Simulation summary

We ran r²SCAN+rVV10 on a surface Ru atom (bonded to 9 Ru, and to C of the adsorbate; level with the adsorbate-free surface's top heavy atom) beside the adsorbed product of the step aniline → NHPh* + H* (aniline dissociates at a bond to H) on bare (0001)-oriented ruthenium surface (coverage 0.99 per nm²) (remark: the product may have lower forms) and found that its length of the shortest ruthenium–ruthenium bond is 2.60 Å, its length of the longest ruthenium–ruthenium bond is 2.74 Å and its Ru–C(ads) bond length is 2.17 Å.